monoclinic ThIBr3 (C2/m, no. 12) / r2SCAN+rVV10 shifted to the HSE06 gap / n∞ 1.99 / electronic contribution to the dielectric constant 3.97 / n(589 nm) 2.06 / long-wavelength birefringence 0.068 / birefringence at a wavelength of 589 nm 0.081 / constringence 20
Bi2SbS4Br (C2/m) / r2SCAN shifted to the HSE06 gap + SOC / n∞ 4.00 / electronic contribution to the dielectric constant 16.0 / n(589 nm) 4.33 / long-wavelength birefringence 0.332 / birefringence at a wavelength of 589 nm 0.285 / direct optical absorption onset E_onset at 1 μm⁻¹ 0.78 eV